When CoF3 [C2/c] is calculated with r2SCAN+U, the conduction-band density-of-states effective mass is 14 m_e, the CB effective density of states at 300 K is 1.4e+21 cm⁻³, the energy separation to the next conduction band of the same spin is 0.00 eV, the effective mass (holes) is 7.3 m_e, the valence-band density-of-states effective mass is 13 m_e and the effective density of states in the valence band at 300 K is 1.2e+21 cm⁻³. When AgPu$_2$Rb$_3$S$_6$ [C2/m] is calculated with r2SCAN+rVV10, the conduction-band density-of-states effective mass is 14 m_e, the CB effective density of states at 300 K is 1.4e+21 cm⁻³, the energy separation to the next conduction band of the same spin is 0.03 eV, the effective mass (holes) is 3.1 m_e, the valence-band density-of-states effective mass is 6.1 m_e and the effective density of states in the valence band at 300 K is 3.8e+20 cm⁻³. We ran r2SCAN+rVV10 on BaMg$_5$Sb$_4$ [P$\bar{3}$m1] and found that its conduction-band density-of-states effective mass is 0.92 m_e, its CB effective density of states at 300 K is 2.2e+19 cm⁻³, its energy difference between the first and second conduction bands is 0.27 eV, its effective mass (holes) is 0.33 m_e, its valence-band density-of-states effective mass is 0.43 m_e and its effective density of states in the valence band at 300 K is 7e+18 cm⁻³. When AgBiMo$_2$O$_8$ [I$\bar{4}$] is calculated with r2SCAN meta-GGA, the conduction-band density-of-states effective mass is 6.1 m_e, the CB effective density of states at 300 K is 3.8e+20 cm⁻³, the energy difference between the first and second conduction bands is 0.50 eV, the effective mass (holes) is 10 m_e, the valence-band density-of-states effective mass is 18 m_e and the effective density of states in the valence band at 300 K is 2e+21 cm⁻³. We ran r2SCAN meta-GGA on F$_6$PdPt [P2$_1$/c] and found that its conduction-band density-of-states effective mass is 4.4 m_e, its CB effective density of states at 300 K is 2.3e+20 cm⁻³, its energy separation to the next conduction band of the same spin is 0.00 eV, its energy distance to the bottom of the conduction band of opposite spin is 0.90 eV, its effective mass (holes) is 3.6 m_e and its valence-band density-of-states effective mass is 2.2 m_e. When RbCrSnO4 [Pm] is calculated with r2SCAN+U, the conduction-band density-of-states effective mass is 0.49 m_e, the CB effective density of states at 300 K is 8.7e+18 cm⁻³, the energy separation to the next conduction band of the same spin is 0.63 eV, the effective mass (holes) is 7.1 m_e, the valence-band density-of-states effective mass is 15 m_e and the effective density of states in the valence band at 300 K is 1.5e+21 cm⁻³. When N$_7$P$_4$Rb [Pnma] is calculated with r2SCAN meta-GGA, the conduction-band density-of-states effective mass is 1.5 m_e, the CB effective density of states at 300 K is 4.7e+19 cm⁻³, the energy difference between the first and second conduction bands is 0.08 eV, the effective mass (holes) is 2.1 m_e, the valence-band density-of-states effective mass is 5.0 m_e and the effective density of states in the valence band at 300 K is 2.8e+20 cm⁻³. When K3Hg2CdF9 [P-3m1] is calculated with r2SCAN meta-GGA, the conduction-band density-of-states effective mass is 0.44 m_e, the CB effective density of states at 300 K is 7.3e+18 cm⁻³, the energy difference between the first and second conduction bands is 2.67 eV, the effective mass (holes) is 1.0 m_e, the valence-band density-of-states effective mass is 6.7 m_e and the effective density of states in the valence band at 300 K is 4.3e+20 cm⁻³.